Calculated properties

β-Si3N4(10-10) with 4.5 NH2 and 4.5 NH per nm², etch step (*N)SiF3 + H2O(g) → *NH + SiF3(OH)(g) (H2O breaking the last Si-N back bond; once the site has reacted with 2 HF; the site also has a dative bond to *NH2), 1.32 nm² cell by HSE06-D3(BJ)//r2SCAN+rVV10 (remark: r2SCAN+rVV10 missed its lab check on barriers; a higher saddle may lie on the way) -> ΔE‡ relative to the adsorbed reactants 0.90 eV, transition-state energy minus the sum of the isolated reactant energies 0.28 eV
anatase TiO2(001) − 7.0 O/nm² + 7.0 S/nm² (exchange on the bare surface), 1.28 nm² cell by r2SCAN+rVV10 (remark: from a provisional projection; the starting surface has a lower form) -> arithmetic mean of the S-Ti ICOHP over added S atoms bonded to 2 Ti -4.52 eV, average S–Ti ICOBI of added S atoms coordinated to 2 Ti 1.05
gas-phase silylation reaction ZnCl2 + Si2Cl6 → Zn(SiCl3)Cl + SiCl4 by transition-state theory with Eckart tunneling on CCSD(T)//ωB97X-D3(BJ) (remark: not checked against measurements; its basis overbinds saddles with such heavy atoms, so the barrier is probably too low) -> log₁₀ of the rate coefficient in cm³ molecule⁻¹ s⁻¹ at 100 °C in the high-pressure limit -36.6, log₁₀ of the rate coefficient in cm³ molecule⁻¹ s⁻¹ at 200 °C in the high-pressure limit -31.8, log₁₀ of the rate coefficient in cm³ molecule⁻¹ s⁻¹ at 300 °C in the high-pressure limit -28.7, log₁₀ of the rate coefficient in cm³ molecule⁻¹ s⁻¹ at 400 °C in the high-pressure limit -26.5
clean Cu(100), O atom (bonded to Mo, and to 2 Cu of the surface) of intact adsorbed MoO2Cl2, coverage 0.99 per nm² by r2SCAN ΔSCF on r2SCAN+rVV10 geometries (remark: not checked against measurements; at best metastable, as a reacted form is lower) -> O 1s binding energy shift relative to O bonded to Mo in gas-phase MoO2Cl2 (work function of the adsorbate-free surface added) -3.29 eV, O 1s BE shift, initial-state part (adsorbate-free surface WF added, reference: O bonded to Mo in gas-phase MoO2Cl2) -0.22 eV, O 1s BE shift due to final-state effects, referenced to O bound to Mo in MoO2Cl2 vapor (WF of the adsorbate-free surface added to the BE) -3.07 eV
ordered Mg0.75Cd0.25Te (P-43m), fluorine interstitial, an ordered alloy by r2SCAN+rVV10 with HSE06 band edges + a polaron self-interaction correction (remark: a lower state may be missing; a charge may not be stable; such peaks were too low in GaN) -> vertical emission energy for radiative electron capture by the 0 state 1.91 eV
VSi2 (P6222), S migration by the interstitial mechanism, on the way S takes a site of Si and pushes that atom out, at the highest saddle for diffusion in three dimensions, S next to 2 V and 3 Si by DFT-r2SCAN -> d_min(S-V) 2.03 Å, d_min(S-Si) 2.06 Å, distance from S to the nearest ideal V lattice site 1.49 Å, S jump distance 1.19 Å
Zr-doped Σ3 (112)[1-10] symmetric tilt grain boundary of fcc Rh, one solute atom per 0.71 nm² by DFT-PBEsol (remark: only its sign in r2SCAN was checked against measurements) -> Rice-Wang change in work of separation per solute atom, solute left in its as-cleaved position (negative if embrittling) -0.02 eV
buckled-dimer Si0.5Ge0.5(100)p(2×2) surface without adsorbates, O atom (bonded to C, and to Si of the surface) of intact adsorbed acetylacetone (enol), coverage 0.82 per nm² by r2SCAN ΔSCF on r2SCAN+rVV10 geometries (remark: one random arrangement of the alloy) -> O 1s binding energy (referenced to the vacuum level of the adsorbate-free surface, calibrated to one measured line) 536.83 eV
reaction CN* → C* + N* on Ru/Si-terminated CsCl-type RuSi(110) precovered with 14.4 Si per nm², 0.97 nm² cell by harmonic transition-state theory on rev-vdW-DF2 (remark: this method missed its lab check on clean surfaces' barriers; the surface itself rearranges; an adsorbed state may be short-lived; only an estimate, as no saddle converged) -> base-10 logarithm of the forward reaction rate constant in s⁻¹ at 200 °C -3.5, base-10 logarithm of the forward reaction rate constant in s⁻¹ at 300 °C -0.9, base-10 logarithm of the forward reaction rate constant in s⁻¹ at 400 °C 0.9
gas-phase protolysis Pt(CH3)(NH2)(cod) + NH3 → Pt(NH2)2(cod) + CH4, cod: 1,5-cyclooctadiene by transition-state theory with Eckart tunneling on PW6B95-D3(BJ)//ωB97X-D3(BJ) (remark: the same calculation in ωB97M-V missed its lab check on rates) -> log₁₀ of the rate coefficient in cm³ molecule⁻¹ s⁻¹ at 100 °C in the high-pressure limit -39.9, log₁₀ of the rate coefficient in cm³ molecule⁻¹ s⁻¹ at 200 °C in the high-pressure limit -34.7, log₁₀ of the rate coefficient in cm³ molecule⁻¹ s⁻¹ at 300 °C in the high-pressure limit -31.1, log₁₀ of the rate coefficient in cm³ molecule⁻¹ s⁻¹ at 400 °C in the high-pressure limit -28.5
amorphous In-Ga oxide (In:Ga = 2:1), Ga atom (bonded to 4 O; 3.54 Å from the defect) at interstitial H (charge -1; as a hydroxyl; nearest metals Ga at 2.4 Å, In at 2.7 Å, In at 2.8 Å, Ga at 2.8 Å and In at 3.0 Å) by LAK on r2SCAN geometries (remark: such values missed their lab check; a learned potential made the glass; it may ionize in a larger cell; metals trap two of the electrons, and in HSE06 such forms are almost never as stable as charge +1) -> NQCC C_Q for Ga-71 27.8 MHz
monoclinic hafnium(IV) oxide (P21/c), lanthanum on the hafnium site complexed with lutetium on the hafnium site, charge -1, spin 1/2, about C1 symmetry, nucleus: Lu with 7 O at 2.13 to 2.47 Å, part of the defect, 2.14 Å from the atom with the most spin by DD-PBE0 on HSE06 geometries (remark: this charge is never the stable one; the isotropic part lacks core polarization) -> isotropic hyperfine constant a_iso of lutetium-175 -54.5 MHz, anisotropic ¹⁷⁵Lu hyperfine constant b (A∥ = a + 2b) 3.40 MHz
intermetallic PtAl (P213), freestanding 0.73-nm-thick (100)-oriented thin film, 6 atomic layers, both faces Al/Pt-terminated and cut 0.92 Å above the next Al/Pt layer, with 4.2 H atoms/nm² adsorbed in an ordered layer on the top face by RPBE on rescaled r2SCAN geometries -> Fermi-level DOS normalized per conductor atom 0.340 states/(eV atom)
amorphous mixed oxide of indium, gallium and zinc in the atomic proportions 3:1:1, O atom (bonded to 4 In; 2.98 Å from the defect) at interstitial H (charge -1; as a hydroxyl; nearest metals Zn at 2.5 Å, In at 2.6 Å, In at 2.6 Å, Ga at 2.6 Å and In at 2.9 Å) by LAK on r2SCAN geometries (remark: such values missed their lab check; a learned potential made the glass; metals trap two of the electrons, and in HSE06 such forms are almost never as stable as charge +1; includes a lasting rearrangement of the glass) -> ¹⁷O quadrupole coupling C_Q (eQV_zz/h) 1.94 MHz
HF-mediated Si–N bond cleavage in the Si(OH)3-NHSiH3 cluster model of SiN_x in water, 6 further explicit waters, etchant at 1 mol/L, associative path by ωB97M-V/SMD//B3LYP-D4 (remark: this method missed its lab check; the change with temperature is unreliable; ωB97M-V's Si-N barriers are far below those from measured etch rates) -> largest free energy barrier at 80 °C measured from the reactants or any preceding minimum 56.6 kJ mol⁻¹, base-10 logarithm of the per-bond Eyring rate in s⁻¹ at 80 °C and an etchant concentration of 1 mol L⁻¹ 4.5
monoclinic gallium sesquioxide, osmium on the gallium site, charge +2, spin 3/2, on the Ga site with 6 O at a mean 2.00 Å, about Cs symmetry, nucleus: O with 2 Ga at 1.89 Å and 1 Os at 1.94 Å, 1.94 Å from the atom with the most spin by r2SCAN on HSE06 geometries -> ¹⁷O quadrupole coupling constant 5.80 MHz, Voronoi spin population of the atom 0.158 electrons
NH3(ads) → NH2(ads) + H(ads) on Mo(110) at a CH2CHCHCH2 precoverage of 1.8 nm⁻², 1.12 nm² cell by harmonic transition-state theory on RPBE//rev-vdW-DF2 (remark: the layer has a lower arrangement that the search missed) -> base-10 logarithm of the forward reaction rate constant in s⁻¹ at 200 °C 5.3, base-10 logarithm of the forward reaction rate constant in s⁻¹ at 300 °C 6.5, base-10 logarithm of the forward reaction rate constant in s⁻¹ at 400 °C 7.4, log₁₀(k_−1/s⁻¹), reverse step, per site with θ = 1 for each reacting adsorbate, T = 300 °C -1.4
dissociation of adsorbed CH2CHC into CHCHC* and H* on Si-terminated Mo5Si3(110) by rev-vdW-DF2 -> C–H distance in the transition state, breaking bond 1.83 Å, rigid-slab imaginary frequency at the first-order saddle point, given as a positive number 875 1/cm, Q_ads^TS (Bader, net) -2.08 e, ZPE(TS) − ZPE(reactant state) -0.17 eV
amorphous mixed oxide of indium, gallium and zinc in the atomic proportions 1:1:4, O atom (bonded to 4 Zn at 1.91 to 1.98 Å), defect-free, quenched sample 6 by LAK on r2SCAN geometries (remark: such values missed their lab check; a learned potential made the glass) -> ¹⁷O quadrupole coupling C_Q (eQV_zz/h) -2.92 MHz
rutile magnesium difluoride (P42/mnm), niobium on the magnesium site by r2SCAN with HSE06 band edges (remark: less sure for a partly filled d or f shell; an unsure finite-size correction; the host's gap may be too narrow) -> (2+/3+) triple donor level above the valence band 2.08 eV, (2+/3+) triple donor level below the conduction band 7.39 eV, (1+/2+) double donor level above the valence band 4.12 eV, (1+/2+) double donor level below the conduction band 5.34 eV
an O vacancy near the interface of Al2O3 on Al0.25Ga0.75N(0001), 2.7 Å into the amorphous Al2O3 from interface 1, the Ga face, (0001), of Al0.25Ga0.75N against Al2O3, total charge +2, reaction: H in the O vacancy + H on a nearby anion → the vacancy + H2 by r2SCAN + transition-state theory with a kT/h prefactor (remark: one path at one site in one model; the products have a lower arrangement; not checked against measurements) -> log10 of the backward rate constant in s⁻¹, including ZPE correction, at 125 °C 6.0, log10 of the backward rate constant in s⁻¹, including ZPE correction, at 400 °C 9.0
(110) face of GaP with no preadsorbed species, etch step *GaCl + Cl2(g) → *GaCl-Cl + Cl (on 1 P), where Cl is shared with Ga (Cl2 splitting its Cl-Cl bond; once the site has reacted with 1 Cl2), 1.25 nm² cell by r2SCAN+rVV10 (remark: the molecule first splits at other atoms; the saddle covers only a later part of the step) -> change Δp in the outward component of the cell's electric dipole moment from the starting surface to the activated complex 0.01 e Å
reaction Ru(CH2CHCHCH2)(PhEt)* → Ru(cyclo[C(CHCH3)CHCHCHCHCH])(CH2CHCHCH2)* + H* on Ru(0001) precovered with 7.5 NH per nm², 1.59 nm² cell, PhEt: ethylbenzene by rev-vdW-DF2 (remark: this method missed its lab check on clean surfaces' barriers; an adsorbate's ring lies on the surface, and has nearly left its metal; the layer has a lower arrangement that the search missed) -> activation energy from the adsorbed reactant 0.53 eV
LiF(100), ligand transfer F* + TiBr4 → Br* + TiFBr3, which hands Br to a top Li atom (originally bonded to 5 F), 1.18 nm² cell by RPBE//r2SCAN+rVV10 (remark: not checked against measurements) -> binding energy of the reactant on the surface before reaction (negative if bound) 0.52 eV, net reaction energy including product desorption, relative to the separated reactants 0.26 eV